First-principles data

At the r²SCAN+rVV10 level, CTeZr3 [Pnma, orthorhombic] shows an energy of formation of -0.80 eV/atom.
According to r²SCAN, Sc24Rh8CO7 [P2/m] (no spin) has an energy of formation of -1.59 eV/atom.
At the r²SCAN level, B6CaHfMg6O18 [R-3, rhombohedral] shows an energy of formation of -2.88 eV/atom.
According to r²SCAN, CoP2 [P2_1/c, monoclinic] has an energy of formation of -0.52 eV/atom.
According to r²SCAN+rVV10, CrLaSb3 [Pbcm, orthorhombic] has an energy of formation of -0.66 eV/atom.
According to PBEsol, BSc3Sn [Pm-3m, cubic] has an energy of formation of -0.64 eV/atom.
According to r²SCAN, Ag7CoCr8S32Zr8 [Fmm2, orthorhombic] has an energy of formation of -1.19 eV/atom.
According to r²SCAN, HfPt6Pb [P4/mmm] has an energy of formation of -0.66 eV/atom.
At the r²SCAN level, half-Heusler MnNiSb [F-43m] shows an energy of formation of -0.38 eV/atom.
At the r²SCAN level, FePd6 [R-3m, rhombohedral] shows an energy of formation of -0.03 eV/atom.
According to r²SCAN, Ag3CdIn [P2_1/m, monoclinic] has an energy of formation of -0.05 eV/atom.
According to r²SCAN, CaLaFeCrO6 [Pc] has an energy of formation of -2.73 eV/atom.
At the r²SCAN level, La8Rh5Cu [I-4] shows an energy of formation of -0.64 eV/atom.
At the r²SCAN level, CrKNO9U [P2_1/c, monoclinic] shows an energy of formation of -1.96 eV/atom.
At the r²SCAN+rVV10 level, PbSnTe6Tl8 [I4/m, tetragonal] shows an energy of formation of -0.36 eV/atom.
At the r²SCAN level, Th3Tl5 [Cmcm, orthorhombic] shows an energy of formation of -0.25 eV/atom.
According to r²SCAN, YZrNi2 [P21/m] has an energy of formation of -0.41 eV/atom.
At the r²SCAN+rVV10 level, Br4GeMn [C2/m, monoclinic] shows an energy of formation of -0.88 eV/atom.
At the r²SCAN level, BiBr4Li [C2/m, monoclinic] shows an energy of formation of -1.12 eV/atom.
According to r²SCAN+rVV10, Na2O9Te4 [P-1, triclinic] has an energy of formation of -1.38 eV/atom.
At the r²SCAN+rVV10 level, Ca2O3V [P-3m1, trigonal] shows an energy of formation of -2.95 eV/atom.
At the r²SCAN level, Sr(NO3)2 [Pa-3] shows an energy of formation of -1.17 eV/atom. As measured, it has a formation enthalpy of -978.2 kJ/mol, or -1.126 eV/atom (298 K).
At the r²SCAN+rVV10 level, SeTa [R-3m, rhombohedral] shows an energy of formation of -0.69 eV/atom.
At the r²SCAN+D4 level, rhombohedral Bi [R-3m, rhombohedral] shows an energy of formation of 0.00 eV/atom.
At the r²SCAN+rVV10 level, Cs6I4S [R-3c, rhombohedral] shows an energy of formation of -1.62 eV/atom.
At the PBEsol level, NW2 [P6_3/mmc, hexagonal] shows an energy of formation of -0.33 eV/atom. Experiment gives NW2 (face-centred cubic, Fm-3m) a formation enthalpy of -17.2 kcal/mol, or -0.249 eV/atom.
At the r²SCAN level, LaN [I4mm] shows an energy of formation of -1.53 eV/atom. In experiments on LaN (cubic, Fm-3m), the formation enthalpy is -299.2 kJ/mol (298 K).
According to r²SCAN+rVV10, double perovskite Ba2MgO6U has an energy of formation of -3.37 eV/atom. Experimentally, Ba2MgO6U (Fm-3m) has a formation enthalpy of -3245.9 kJ/mol (298.15 K).
According to PBEsol, Tb5SnTe4 [I4/m] has an energy of formation of -1.30 eV/atom.
According to HSE06, FeLuO4Zn [P2/m, monoclinic] has an energy of formation of -2.37 eV/atom.
At the r²SCAN+rVV10 level, Ga4PbSb2Te [I-42m] shows an energy of formation of -0.13 eV/atom.
At the r²SCAN level, La7PtNb24O72 [P1] shows an energy of formation of -3.01 eV/atom.